First-principles data

We ran r2SCAN molecular dynamics on the recoil ejection of SiCl3 from the surface of H-terminated Si(100)-(2×1) (one H per dimer atom) after addition of 5.1 HCl per nm² (kick along the outward normal to the group SiCl3 as a whole, which has 1 Si-Si bond to the surface and whose Si lies 1.07 Å below the highest atom, 1.18 nm² cell at 0 K, one trajectory after a recoil of 4.402 eV) and found that its attractive force drawing SiCl3 back to the surface after 20.59 fs is 1.93 eV/Å, its attractive force drawing SiCl3 back to the surface after 44.79 fs is 2.11 eV/Å, its attractive force drawing SiCl3 back to the surface after 73.39 fs is 2.13 eV/Å, its attractive force drawing SiCl3 back to the surface after 112.99 fs is 1.83 eV/Å and its attractive force drawing SiCl3 back to the surface after 194.39 fs is 0.24 eV/Å.